DFT results

## monoclinic ZnHg3Cd2Te6 [Cm, no. 8]
WC results
remark: doubtful: the gap is so narrow that the bands may be inverted
conduction-band effective mass: 0.02 m0

## SnGeBi2Sb2S8 [R3m]
LDA results
conduction-band effective mass: 0.25 m0

## MgZn5O6 [C2]
PBEsol results
conduction-band effective mass: 0.18 m0

## cubic TaAlMg2O6 [Fm-3m, no. 225]
revPBE results
conduction-band effective mass: 0.32 m0

## monoclinic WSSe [Cm, no. 8], 2D form, layer count 3
r2SCAN+D3(BJ) results
remark: doubtful: the result may have an error that comes from the set-up or the analysis
conduction-band effective mass: 0.42 m0

## Bi4S4I3Cl [Pm]
GLLB-SC results
conduction-band effective mass: 0.46 m0

## orthorhombic Hf4ZnCa2SnO12 [Immm, no. 71]
PBE results
conduction-band effective mass: 0.73 m0

## rhombohedral BN, 2D form, layer count 2
r2SCAN+rVV10 results
conduction-band effective mass: 0.49 m0

## monoclinic MoWS2Se2 [Cm, no. 8], 2D form, 1-layer
SCAN results
conduction-band effective mass: 0.40 m0

## orthorhombic SnTi2O6 [C222, no. 21]
r2SCAN results
conduction-band effective mass: 1.40 m0

## SnMgO2 [Aem2], sheet, 3 layers
rev-vdW-DF2 results
conduction-band effective mass: 0.53 m0

## ScLaBiFeO6 [R3]
r2SCAN+rVV10 results
remark: not the ground state; doubtful
conduction-band effective mass: 2.71 m0

## monoclinic Nb2Y3La3O14 [C2, no. 5]
PBE results
remark: doubtful
conduction-band effective mass: 1.64 m0

## Ga4Al2SbAs5 [Cm]
r2SCAN results
conduction-band effective mass: 0.07 m0

## cubic Ga4ZnMgO8 [F-43m, no. 216]
TASK results
conduction-band effective mass: 0.31 m0

## ScAlSi2O7 [C2]
PBEsol results
conduction-band effective mass: 1.50 m0

## monoclinic Al4AsSb3 [Cm, no. 8]
TPSS results
remark: doubtful
conduction-band effective mass: 0.27 m0

## CsRbKScH6 [F-43m]
PBE results
conduction-band effective mass: 0.84 m0

## Al7GaP2As6 [Imm2]
PBEsol results
conduction-band effective mass: 0.21 m0

## 24H-CdI2, 2D form, 1-layer
optB88-vdW results
conduction-band effective mass: 0.54 m0

## tetragonal InTl2SbS4 [I-42m, no. 121]
AM05 results
remark: doubtful
conduction-band effective mass: 0.35 m0

## In4TeSeS2 [Pm], sheet, 2 layers
rev-vdW-DF2 results
conduction-band effective mass: 0.17 m0

## orthorhombic SnSSe [Pmn2_1, no. 31], 2D form, 1-layer
PBE+D3(BJ) results
remark: doubtful
conduction-band effective mass: 0.34 m0

## monoclinic Ga4In4AsP7 [Pm, no. 6]
r2SCAN results
conduction-band effective mass: 0.09 m0

## BiSbSeTe2 [C2/m], sheet, 1 layer
PBE+D3 results
conduction-band effective mass: 0.10 m0

## monoclinic SnPb2S2Se [Cm, no. 8]
PBE results
remark: doubtful
conduction-band effective mass: 0.25 m0

## rhombohedral Sb2SSeTe [R3m, no. 160]
PBE+D3(BJ) results
conduction-band effective mass: 0.12 m0

## MoTe4Br [P-1], sheet, 1 layer
PBE+D3(BJ) results
conduction-band effective mass: 0.38 m0

## rhombohedral Ga3ScO6 [R-3, no. 148]
optB88-vdW results
conduction-band effective mass: 0.35 m0

## β-GaSe, 2D form, layer count 2
PBE+D3(BJ) results
conduction-band effective mass: 0.14 m0

## monoclinic Nb3SbO10 [Cm, no. 8]
PBEsol results
remark: doubtful
conduction-band effective mass: 1.53 m0

## monoclinic PdNiK4As4 [C2/m, no. 12]
PBEsol results
remark: doubtful: the gap is so narrow that the bands may be inverted
conduction-band effective mass: 0.26 m0